First-principles data

Formula, System, Method, Remark, Result
amorphous HfO2 with 6.7 OH per nm², "reaction O-[C4H12NSi]* + MoO2Cl2 → O-MoOCl2(O[C4H12NSi])* at a full inhibitor layer of bis(dimethylamino)dimethylsilane (bound by SiMe2(NMe2)2 + H* → SiC4H12N* + C2H7N; 1.7 per nm²), 1.19 nm² cell, gas at 10 Pa", transition-state theory on rev-vdW-DF2//r2SCAN+rVV10, "not checked against measurements; an unconfirmed saddle; one patch of a glass that a learned potential made; the product can fall back, so it assumes a further step that takes 1 s; with estimated vibrations", "log10 of the net rate per site in s⁻¹, ignoring competing reactions (250 °C) -10.6; log10 of the net rate per site in s⁻¹, ignoring competing reactions (400 °C) -8.5; log10 of the net rate per site in s⁻¹, ignoring competing reactions (550 °C) -8.9"
clean (100)-oriented TiN surface, "reaction MoO2Cl2 → MoO2Cl* + Cl* at a full inhibitor layer of 1,2-ethanedithiol (bound by ethanedithiol → C2H5S2* + ½ H2; 3.4 per nm²), less one molecule per cell,, A = 1.78 nm², P = 10 Pa", transition-state theory on optB88-vdW//r2SCAN+rVV10, not checked against measurements; an unconfirmed saddle; the reference layer relaxed to a lower form; with estimated vibrations, "Arrhenius activation energy of the reaction from the adsorbed state (400 °C) 0.78 eV; log10 of the rate constant of the reaction from the adsorbed state in s⁻¹ (400 °C) 7.4; log10 of the forward rate per site in s⁻¹, ignoring the reverse reaction (400 °C) 4.2"
bare Ru(0001), "reaction C11H19O2* + H2O → Hthd + OH* at a full inhibitor layer of 2,2,6,6-tetramethyl-3,5-heptanedione (enol) (bound by Hthd → C11H19O2* + ½ H2; 1.9 per nm²), 1.57 nm² cell, gas at 10 Pa", transition-state theory on r2SCAN+rVV10, this method missed its lab check on layers' densities and losses; the loss may only thin the layer; the reference surface relaxed to a lower form, "log10 of the net rate per site in s⁻¹, ignoring competing reactions (150 °C) -3.6; log10 of the net rate per site in s⁻¹, ignoring competing reactions (250 °C) 1.0; log10 of the net rate per site in s⁻¹, ignoring competing reactions (350 °C) 2.6; log10 of the net rate per site in s⁻¹, ignoring competing reactions (450 °C) 3.4"
clean (111) facet of Cu, "reaction [C4H9S]* + Si(OH)(OtBu)3 → OH* + [C4H9S]Si(OtBu)3 (Si(OH)(OtBu)3 = tris(tert-butoxy)(hydroxy)silane) at a full inhibitor layer of butanethiol (bound by BuSH → C4H9S* + ½ H2; 6.1 per nm²), A = 1.48 nm², P = 10 Pa", transition-state theory on r2SCAN+rVV10, "not checked against measurements; a surface atom is drawn up, over an unknown barrier; an inhibitor lifts off the surface, over an unknown barrier; from a constrained structure, not a true saddle; the final products' energy is unknown; with estimated vibrations", "log10 of the net rate per site in s⁻¹, ignoring competing reactions (150 °C) -55.9; log10 of the net rate per site in s⁻¹, ignoring competing reactions (250 °C) -45.6; log10 of the net rate per site in s⁻¹, ignoring competing reactions (350 °C) -38.5"
a-SiO2 slab with 4.1 surface OH per nm², "reaction O-[C6H15Si]* + HfCl4 → O-HfCl3* + [C6H15Si]Cl at a full inhibitor layer of (tert-butyl)(dimethylamino)dimethylsilane (bound by SiMe2(tBu)(NMe2) + H* → SiC6H15* + C2H7N; 2.1 per nm²), in-plane cell area 1.45 nm²", r2SCAN+rVV10, one patch of a glass that a learned potential made; the slab has a lower form, Bader charge of the reacting O atom at the transition state -1.56 e; Bader charge of the reacting Si atom at the transition state 2.76 e; Bader charge of the reacting Hf atom at the transition state 2.54 e; Bader charge of the reacting Cl atom at the transition state -0.65 e
W(110) with a (2×1) overlayer of 0.5 ML O in threefold hollow sites, "reaction [C6H6N]* + HfCl4 → Cl* + [C6H6N]HfCl3 at a full inhibitor layer of aniline (bound by aniline → C6H6N* + ½ H2; 3.5 per nm²), in-plane cell area 1.70 nm²", optB88-vdW//r2SCAN+rVV10, "not checked against measurements; from a constrained structure, not a true saddle; the top may be a constrained point on the way into the layer", transition-state energy (relative to the separated reactants) 1.04 eV